Calculated properties

When Bi₂CS (Cm) is calculated with PBE, the enthalpy of formation is 0.6 eV atom⁻¹.
When InAl3O6 (R3) is calculated with LDA (remark: doubtful: it includes the strain energy of another functional's geometry), the enthalpy of formation is -2.9 eV atom⁻¹.
When SnSiO3 (Pm-3m) is calculated with r2SCAN, the enthalpy of formation is -1.9 eV atom⁻¹.
We ran PET-OMat-S (machine-learned potential) on VIrTa (Pnma) and found that its enthalpy of formation is -0.2 eV atom⁻¹.
We ran PET-MAD-S 1.6 (machine-learned potential) on ordered Ta₀.₂₅Nb₀.₇₅C (Pmm2) and found that its enthalpy of formation is -0.6 eV atom⁻¹.
We ran r2SCAN on Ru3Ga (I4/mmm) (remark: doubtful: it includes the strain energy of another functional's geometry) and found that its enthalpy of formation is 0.0 eV atom⁻¹.
We ran r2SCAN+D3(BJ)-ATM on AgLaOTe (P3m1) and found that its enthalpy of formation is -1.7 eV atom⁻¹.
We ran MACE-MPA-0 (machine-learned potential) on Al₂ScLuO₆ (Fm3̄m) and found that its enthalpy of formation is -3.2 eV atom⁻¹.
We ran revTPSS on 21R-SiC (remark: doubtful: it includes the strain energy of another functional's geometry) and found that its enthalpy of formation is -0.4 eV atom⁻¹. As measured, SiC (phase not stated) has a formation enthalpy of -66.2 kJ/mol (298 K).
When MgLi₂Sb (P6₃/mmc) is calculated with PBE, the enthalpy of formation is -0.3 eV atom⁻¹.
We ran PBE on HfMnO₃ (R3̄) and found that its enthalpy of formation is -2.6 eV atom⁻¹.
When NbYO₄ (P2₁/c) is calculated with PBE (remark: doubtful: it includes the strain energy of another functional's geometry), the enthalpy of formation is -3.1 eV atom⁻¹.